DFT results

Crystal; System; Method; Upward displacement of the TiO after 109.96 fs [Å]; Upward displacement of the TiO after 139.62 fs [Å]
initially bare TiN(100), then modified (N replaced by O: 1.4 per nm²); recoil ejection of TiO from the surface, kick along the outward normal to the group TiO as a whole with ligands that it shared with its neighbours, which has 4 Ti-N and 4 O-Ti bonds to the surface and whose Ti lies 0.20 Å below the highest atom, 0.71 nm² cell at 0 K, one trajectory after a recoil of 11.17 eV; r2SCAN molecular dynamics; 3.54; 4.03